Simulation summary

Compound; Case; Method; Remark; Result
an isolated pair of neutral Cu and Ta atoms; lowest electronic state found, relative to the separate atoms; scalar-relativistic PBE0; "not checked against measurements; lacks spin-orbit coupling, which matters here"; "potential energy of interaction with the atoms 1.6 Å apart 7.439 eV; potential energy of interaction with the atoms 1.8 Å apart 1.950 eV; potential energy of interaction with the atoms 2 Å apart -0.440 eV; potential energy of interaction with the atoms 2.2 Å apart -1.421 eV"
Fe–Co pair (neutral atoms, isolated); state: lowest found, energy reference: free atoms; scalar-relativistic MP2; "not checked against measurements; far from CCSD(T), as second order isn't enough"; "potential energy of interaction with the atoms 1.1 Å apart 28.01 eV; potential energy of interaction with the atoms 1.2 Å apart 12.42 eV; potential energy of interaction with the atoms 1.3 Å apart 2.481 eV; potential energy of interaction with the atoms 1.4 Å apart 0.118 eV"
an isolated pair of neutral Y and Pt atoms; lowest electronic state found, relative to the separate atoms; scalar-relativistic ωB97M-V; not checked against measurements; "potential energy of interaction with the atoms 0.8 Å apart 651.3 eV; potential energy of interaction with the atoms 0.9 Å apart 391.7 eV; potential energy of interaction with the atoms 1 Å apart 237.9 eV"
Nb–Pd pair (neutral atoms, isolated); state: lowest found, energy reference: free atoms; scalar-relativistic PBE0; not checked against measurements; "potential energy of interaction with the atoms 0.3 Å apart 11094.4 eV; potential energy of interaction with the atoms 0.35 Å apart 7605.9 eV; potential energy of interaction with the atoms 0.4 Å apart 5302.1 eV; potential energy of interaction with the atoms 0.45 Å apart 3737.0 eV; potential energy of interaction with the atoms 0.5 Å apart 2721.7 eV; potential energy of interaction with the atoms 0.6 Å apart 1551.6 eV"